Calculated properties

| Formula | Space group | Method | ρ [g/cc] | E_hull (compound itself excluded from the hull) [meV atom⁻¹] | Cohesive energy [eV/atom] |
|---|---|---|---|---|---|
| Ba3W2O9 | No. 167 | DFT (r2SCAN) | 7.36 | 0 | 6.32 |